Simulation summary

Formula & Case & Functional & Remark & Result \\
\hline
OH-covered a-SiO$_2$ with 4.1 OH nm⁻² & reaction O-H* + AlCl3 → O-AlCl2* + HCl (first ligand exchange), A = 1.45 nm² per surface cell & HSE06-D3(BJ)//r2SCAN+rVV10 & r2SCAN+rVV10 missed its lab check on barriers; a lower path may exist; one patch of a glass that a learned potential made & forward reaction barrier from the adsorbed state 0.80 eV; relative energy of the transition state (zero = separated reactants) -1.13 eV; barrier for the back reaction of the adsorbed products 0.08 eV; overall energy barrier including desorption (largest rise from any state to a later one) 1.01 eV \\
clean silicon (001) surface with a 2×1 reconstruction & reaction SiH3Cl(g) → SiH2Cl* + H* (dissociative adsorption) at the two atoms of one dimer (bare Ge and bare Ge), A = 2.36 nm² per surface cell & rev-vdW-DF2//r2SCAN+rVV10 & r2SCAN+rVV10 missed its lab check on barriers & forward reaction barrier from the adsorbed state 0.62 eV; relative energy of the transition state (zero = separated reactants) 0.19 eV; activation energy of the reverse reaction 1.61 eV; overall energy barrier (largest rise from any state to a later one) 0.62 eV \\